Calculated properties

According to HSEsol, CsGaP [C2/m] has a calculated smallest valence-to-conduction band separation at the same k-point of 1.30 eV, a calculated SOC-corrected band gap of 0.92 eV and a crystallographic density D_x of 4.56 g cm⁻³. At the r2SCAN+rVV10 level, Ag2OsBr6 [R-3] shows a crystallographic density D_x of 6.23 g cm⁻³, a ΔE vs. competing phases of 2 meV atom⁻¹ and an E_coh of 2.96 eV/atom. According to G0W0@r2SCAN, HgCd4S5 [R3m] has a calculated fundamental band gap from G₀W₀ of 1.63 eV. According to r²SCAN, a neutral vacancy on the oxygen sublattice (VO) in ZnGeTeO6 [P312] has a vacancy-induced change in total magnetic moment of 0.00 Bohr magnetons. According to r²SCAN, CaNbF6 [R-3m] has a volume of 18.9 Å³ per atom. At the r2SCAN+rVV10 level, Ca3Te2Se [P-3m1] shows a calculated smallest valence-to-conduction band separation at the same k-point of 2.86 eV and a calculated SOC-corrected band gap of 1.59 eV. At the r²SCAN level, Bi2CuO4(001) [P4/ncc] (remark: on (001), next to Cu and O) shows a r2SCAN activation energy for H2 dissociation from the gas phase of 0.918 eV, a final-state energy for H2 dissociation onto adjacent sites (r2SCAN) of 0.45 eV and a r2SCAN TS energy for H2 dissociation relative to the gas-phase molecule and clean surface of 0.92 eV. At the rev-vdW-DF2 level, Sn2Te5 [C2/m] shows a heat of formation of -0.09 eV/atom. At the r2SCAN+rVV10 level, tetragonal Cd3P2 shows a G-modulus of 24 GPa and a Young's modulus of 64 GPa. Experiment gives it a Young's modulus of 60.5 GPa (polycrystal, ultrasonic wave velocities). At the r²SCAN level, MoGeAs [C2/m] shows a G-modulus of 103 GPa. According to r²SCAN, Sr3CdS4(110) [P-43m] has a surface energy σ of 0.46 J m-2. At the r²SCAN level, alpha-PbBiVO5 shows a total magnetic moment per atom of 0.00 μB per atom. According to r2SCAN+rVV10, ZnSO4·H2O [C2/c] has a total magnetic moment per atom of 0.00 μB per atom. According to band alignment (HSE06, as a correction to r2SCAN+rVV10), Li2In2SiSe6(010) [Cc] has a band-edge margin for hydrogen production at pH 7 with the HSE06 hybrid functional of -0.32 eV, a HSE06 driving force for water oxidation at pH 7 of 1.53 eV and a limiting overpotential available for splitting neutral water on the most stable crystal face at the HSE06 level of -0.32 eV. According to r²SCAN, CoGa2Al [Cmcm] has a B_0 of 119 GPa. According to r2SCAN+rVV10, MgAl2SiN4 [I-42m] has a volume of 10.4 Å³ per atom.